Formula; System; Functional; Remark; Result
SiCl₂F₂ on a NiSi(010) surface terminated by both Ni and Si atoms (indexed with b < a < c); -; optB88-vdW//rev-vdW-DF2; the same calculation in rev-vdW-DF2 missed its lab check on binding energies; "harmonic free energy of adsorption at 10 Pa (200 °C) 0.79 eV; harmonic free energy of adsorption at 10 Pa (300 °C) 1.02 eV; harmonic free energy of adsorption at 10 Pa (400 °C) 1.25 eV"
the reaction CH3OH* → CH3O* + H* on Ir(111) precovered with 3.1 acac per nm²; 1.61 nm² cell, acac: acetylacetonate; optB88-vdW//rev-vdW-DF2; "the same calculation in rev-vdW-DF2 missed its lab check on clean surfaces' barriers; the layer has a lower arrangement that the search missed; the layer rearranges into a higher form than its reference, and a lower one may exist; the search may have missed a lower arrangement of the layer; it binds differently on the clean surface; the clean surface's cell may differ in width"; energy of the transition state less that on the clean surface, both relative to the gas 0.46 eV